DFT results

Within GGA-PBEsol, a neutral Sc vacancy in ScZr2InN [P4/mmm] (30 atoms per supercell) is found to have a density of states within about 0.4 eV of the Fermi level of 0.589 states/eV per atom. Zr3Ti3CoSe2 [P-62m] was studied in r²SCAN, where its formation energy equals -0.80 eV/atom. A (11-20) slab of RuAgCu2 (thickness ~8 Å, Rh replacing the outermost Ag atoms) was studied in HISS, where its density of states within about 0.2 eV of the Fermi level equals 0.421 states/eV per atom. A neutral Ge vacancy (4-fold site) in Ca2Zn4AlGe3 [P-4m2] (40-atom cell) was studied in r2SCAN+SOC, where its density of states within about 0.4 eV of the Fermi level equals 0.208 states/eV per atom.